Compound & Space group & experimental value & Theory & Remark & Formation energy per atom [eV per atom] \\
\hline
Ta3GeSi5 & C2, No. 5 & - & GGA-PBE & - & -0.42 \\
ordered W0.5Mo0.5O3 & Pm, No. 6 & - & r²SCAN & doubtful: it includes the strain energy of another functional's geometry & -2.12 \\
InGaAl2N4 & Pm, No. 6 & - & MACE-MPA-0 (machine-learned potential) & - & -0.78 \\
YSc2N3 & P4/mmm, No. 123 & - & r²SCAN & - & -2.08 \\
BaSrHfTiO6 & Pmm2, No. 25 & - & MACE-MPA-0 (machine-learned potential) & - & -3.39 \\
B1 indium nitride & - & InN (P63mc): formation enthalpy -4.8 kcal/mol, or -0.104 eV/atom (298 K) & RPBE & - & 0.31 \\
In6Al2SbAs7 & Amm2 & - & GGA-PBE & - & -0.26 \\
ε-indium monoselenide & - & InSe (rhombohedral, R3m): formation enthalpy -118 kJ/mol (298 K) & PET-OMAD-S+D3(BJ) (machine-learned potential) & - & -0.43 \\
Mg3Tm & Pm-3m, No. 221 & - & r²SCAN & - & 0.05 \\
Sr2PdZnSi6 & Cm, No. 8 & - & GGA-PBE & - & -0.36 \\
La5Y3O8H8 & P-4m2 & - & GGA-PBE & - & -2.22 \\
Sn2SiGeO8 & Imm2, No. 44 & - & TPSS & doubtful: it includes the strain energy of another functional's geometry & -1.89 \\